Within r²SCAN, a Zn atom (bonded to 4 O; 2.68 Å from the defect) at an O vacancy (charge +2; the missing O was bonded to 4 Zn; nearest metals Zn at 2.4 Å, Zn at 2.5 Å, Zn at 2.5 Å, Zn at 2.7 Å and Zn at 3.6 Å) in non-crystalline Ga-Zn oxide of metal composition Ga:Zn = 1:5 (remark: not checked against measurements; a learned potential made the glass; without the cell's charged background, about 0.2 eV higher per unit of positive charge; with the core hole its sign may differ) is found to have an initial-state Zn 1s binding-energy shift (relative to its element's mean in the defect-free film) of 0.70 eV and an initial-state Zn 1s binding-energy shift (relative to the same atom without the defect) of 0.58 eV.
Within r²SCAN, a Zn atom (bonded to 4 O; 3.74 Å from the defect) at an O vacancy holding two H (charge +2; as one H on metal and a hydroxyl; the missing O was bonded to 2 In and 1 Zn; nearest metals In at 2.1 Å, In at 2.1 Å, Zn at 2.6 Å, Zn at 3.6 Å and Zn at 3.6 Å) in low-density non-crystalline InGaZnO4 (mass density 5.53 g/cm³) (remark: not checked against measurements; a learned potential made the glass; without the cell's charged background, about 0.2 eV higher per unit of positive charge; with the core hole its sign may differ) is found to have an initial-state Zn 1s binding-energy shift (relative to its element's mean in the defect-free film) of 0.31 eV and an initial-state Zn 1s binding-energy shift (relative to the same atom without the defect) of 0.02 eV.
Within r²SCAN, a Zn atom (bonded to 4 O; 3.44 Å from the defect) at interstitial H (charge +1; as a hydroxyl; nearest metals In at 2.6 Å, In at 2.6 Å, In at 2.7 Å, In at 3.1 Å and In at 3.3 Å) in amorphous In-Ga-Zn oxide (In:Ga:Zn = 3:1:2) (remark: not checked against measurements; a learned potential made the glass; without the cell's charged background, about 0.2 eV higher per unit of positive charge; with the core hole its sign may differ) is found to have an initial-state Zn 1s binding-energy shift (relative to its element's mean in the defect-free film) of -0.33 eV and an initial-state Zn 1s binding-energy shift (relative to the same atom without the defect) of 0.02 eV.
Within r²SCAN, a Zn atom (bonded to 4 O; to 5 O without the defect; 2.03 Å from the defect) at interstitial H (charge -1; as a hydroxyl; nearest metals Zn at 2.0 Å, In at 2.4 Å, In at 2.7 Å, In at 2.7 Å and In at 3.0 Å) in non-crystalline In-Zn oxide of metal composition In:Zn = 1:1 (remark: not checked against measurements; a learned potential made the glass; metals trap two of the electrons, and in HSE06 such forms are almost never as stable as charge +1; without the cell's charged background, about 0.2 eV higher per unit of positive charge; with the core hole its sign may differ) is found to have an initial-state Zn 1s binding-energy shift (relative to its element's mean in the defect-free film) of 0.20 eV and an initial-state Zn 1s binding-energy shift (relative to the same atom without the defect) of 0.12 eV.
Within r²SCAN, a Zn atom (bonded to 4 O; 2.47 Å from the defect) at interstitial H (charge -1; as a hydroxyl; nearest metals Zn at 2.5 Å, In at 2.7 Å, In at 2.8 Å, Ga at 2.9 Å and Zn at 2.9 Å) in In-Ga-Zn oxide (amorphous, 2:2:1 metal atomic ratio) (remark: not checked against measurements; a learned potential made the glass; it may ionize in a larger cell; metals trap two of the electrons, and in HSE06 such forms are almost never as stable as charge +1; includes a lasting rearrangement of the glass; without the cell's charged background, about 0.2 eV higher per unit of positive charge; with the core hole its sign may differ) is found to have an initial-state Zn 1s binding-energy shift (relative to its element's mean in the defect-free film) of -0.32 eV and an initial-state Zn 1s binding-energy shift (relative to the same atom without the defect) of 0.41 eV.
Within r²SCAN, a Zn atom (bonded to 4 O; 3.64 Å from the defect) at an O vacancy (charge +2; the missing O was bonded to 4 In; nearest metals In at 2.1 Å, In at 2.5 Å, In at 2.6 Å, In at 2.7 Å and Zn at 3.6 Å) in In-Ga-Zn oxide (amorphous, 2:1:1 metal atomic ratio) (remark: not checked against measurements; a learned potential made the glass; without the cell's charged background, about 0.2 eV higher per unit of positive charge; with the core hole its sign may differ) is found to have an initial-state Zn 1s binding-energy shift (relative to its element's mean in the defect-free film) of 0.13 eV and an initial-state Zn 1s binding-energy shift (relative to the same atom without the defect) of 0.10 eV.
A Zn atom (bonded to 3 O; to 4 O without the defect; 2.42 Å from the defect) at interstitial H (charge -1; as a hydroxyl; nearest metals Zn at 2.4 Å, Zn at 2.6 Å, Zn at 2.6 Å, Ga at 2.7 Å and In at 2.7 Å) in amorphous In-Ga-Zn oxide (In:Ga:Zn = 1:1:4) was studied in r²SCAN (remark: not checked against measurements; a learned potential made the glass; the structure isn't a minimum in HSE06; it may ionize in a larger cell; metals trap two of the electrons, and in HSE06 such forms are almost never as stable as charge +1; without the cell's charged background, about 0.2 eV higher per unit of positive charge; with the core hole its sign may differ), where its initial-state Zn 1s binding-energy shift (relative to its element's mean in the defect-free film) equals 0.69 eV and its initial-state Zn 1s binding-energy shift (relative to the same atom without the defect) equals 1.06 eV.
A Zn atom (bonded to 4 O; 3.77 Å from the defect) at an O vacancy holding one H (charge +1; as H on metal; the missing O was bonded to 2 Ga and 2 Zn; nearest metals Ga at 1.8 Å, Ga at 2.3 Å, Zn at 2.3 Å, Zn at 2.5 Å and Zn at 3.2 Å) in In-Ga-Zn oxide (amorphous, 1:3:6 metal atomic ratio) was studied in r²SCAN (remark: not checked against measurements; a learned potential made the glass; without the cell's charged background, about 0.2 eV higher per unit of positive charge; with the core hole its sign may differ), where its initial-state Zn 1s binding-energy shift (relative to its element's mean in the defect-free film) equals 0.45 eV and its initial-state Zn 1s binding-energy shift (relative to the same atom without the defect) equals 0.16 eV.
A Zn atom (bonded to 4 O; 3.40 Å from the defect) at interstitial H (charge -1; as H on metal; nearest metals Ga at 1.6 Å, Ga at 2.4 Å, Zn at 2.4 Å, Zn at 2.9 Å and In at 3.2 Å) in amorphous In-Ga-Zn oxide (In:Ga:Zn = 5:1:6) was studied in r²SCAN (remark: not checked against measurements; a learned potential made the glass; usually not the lowest form at this charge; without the cell's charged background, about 0.2 eV higher per unit of positive charge; with the core hole its sign may differ), where its initial-state Zn 1s binding-energy shift (relative to its element's mean in the defect-free film) equals -0.10 eV and its initial-state Zn 1s binding-energy shift (relative to the same atom without the defect) equals -0.23 eV.
A Zn atom (bonded to 3 O; to 4 O without the defect; 2.32 Å from the defect) at an O vacancy holding one H (charge +1; as H on metal; the missing O was bonded to 1 Ga and 2 Zn; nearest metals Ga at 1.8 Å, Zn at 2.0 Å, Zn at 2.3 Å, Zn at 2.9 Å and Zn at 3.2 Å) in In-Ga-Zn oxide (amorphous, 5:1:3 metal atomic ratio) was studied in r²SCAN (remark: not checked against measurements; a learned potential made the glass; without the cell's charged background, about 0.2 eV higher per unit of positive charge; with the core hole its sign may differ), where its initial-state Zn 1s binding-energy shift (relative to its element's mean in the defect-free film) equals 1.04 eV and its initial-state Zn 1s binding-energy shift (relative to the same atom without the defect) equals 1.19 eV.
A Zn atom (bonded to 3 O and 1 H; to 4 O without the defect; 1.73 Å from the defect) at an O vacancy holding one H (charge -1; as H on metal; the missing O was bonded to 1 Ga and 3 Zn; nearest metals Ga at 1.5 Å, Zn at 1.7 Å, Zn at 1.8 Å, Zn at 2.0 Å and Ga at 3.3 Å) in non-crystalline Ga-Zn oxide of metal composition Ga:Zn = 1:1 was studied in r²SCAN (remark: not checked against measurements; a learned potential made the glass; metals trap two of the electrons, and in HSE06 such forms are almost never as stable as charge +1; without the cell's charged background, about 0.2 eV higher per unit of positive charge; with the core hole its sign may differ), where its initial-state Zn 1s binding-energy shift (relative to its element's mean in the defect-free film) equals 0.40 eV and its initial-state Zn 1s binding-energy shift (relative to the same atom without the defect) equals 0.73 eV.
A Zn atom (bonded to 4 O; to 5 O without the defect; 2.49 Å from the defect) at an O vacancy (charge +2; the missing O was bonded to 2 In and 2 Zn; nearest metals In at 2.2 Å, Zn at 2.5 Å, Zn at 2.5 Å, In at 2.7 Å and In at 3.2 Å) in non-crystalline In-Zn oxide of metal composition In:Zn = 1:3 was studied in r²SCAN (remark: not checked against measurements; a learned potential made the glass; without the cell's charged background, about 0.2 eV higher per unit of positive charge; with the core hole its sign may differ), where its initial-state Zn 1s binding-energy shift (relative to its element's mean in the defect-free film) equals 0.46 eV and its initial-state Zn 1s binding-energy shift (relative to the same atom without the defect) equals 0.59 eV.